SevenNet-0 (machine-learned potential) run on Ti3Pb2S2 (#166) finished: E_f = -0.67 eV per atom
PBE+U run on Li6Fe5CoO12 (#12) finished: E_f = -1.89 eV per atom
LAK run on InBPAs (Pmm2) (remark: doubtful: it includes the strain energy of another functional's geometry) finished: E_f = 0.06 eV per atom
PBEsol run on FeCo2NiB2 (#8) finished: E_f = -0.30 eV per atom
LDA run on MnNbO4 (#65) (remark: not the ground state; doubtful: it includes the strain energy of another functional's geometry) finished: E_f = -2.38 eV per atom
PBE run on LaHf2Zr (#25) finished: E_f = 0.18 eV per atom
PW91 run on KTa3O8 (Pmmn) (remark: doubtful: it includes the strain energy of another functional's geometry) finished: E_f = -2.81 eV per atom
PBE run on ZnPbSSe (#160) finished: E_f = -0.48 eV per atom
PBE run on WMoTe4 (#187) (remark: doubtful: it includes the strain energy of another functional's geometry) finished: E_f = -0.18 eV per atom
optB88-vdW run on BaPb2Sn3O9 (#123) finished: E_f = -1.90 eV per atom
LAK run on ScPbPBr2 (#187) (remark: doubtful: it includes the strain energy of another functional's geometry) finished: E_f = -0.89 eV per atom
PET-OMAD-S (machine-learned potential) run on SiGe (#6) finished: E_f = 0.01 eV per atom
SevenNet-0 (machine-learned potential) run on Sr2HfTaO6 (#123) finished: E_f = -3.13 eV per atom
PBE+D3 run on Sn3SiC4 (#215) finished: E_f = 0.66 eV per atom
r2SCAN+rVV10 run on PtAgRh3 (#160) (remark: doubtful: it includes the strain energy of another functional's geometry) finished: E_f = 0.11 eV per atom
LDA run on VIrSi (F-43m) finished: E_f = -0.60 eV per atom
SevenNet-0 (machine-learned potential) run on NdY2O4Cl (P4/mmm) finished: E_f = -3.23 eV per atom
revPBE run on Ge2SbGaTe5 (#156) (remark: doubtful: it includes the strain energy of another functional's geometry) finished: E_f = -0.10 eV per atom
PET-MAD-S 1.6 (machine-learned potential) run on Na4SbNbAs4 (I222) finished: E_f = -0.42 eV per atom
WC run on tungsten disilicide (#225) finished: E_f = 0.48 eV per atom; vs expt.: WSi2 (tetragonal, I4/mmm): formation enthalpy = -92.9 kJ/mol
PBEsol run on CoAu2Cu (C2/m) finished: E_f = 0.23 eV per atom
PBEsol run on In3GaN4 (Cm) (remark: doubtful) finished: E_f = -0.10 eV per atom
PBE run on Sr2ZrGeO6 (Fm-3m) finished: E_f = -2.77 eV per atom
PBEsol run on BiAlSe3 (#161) finished: E_f = -0.52 eV per atom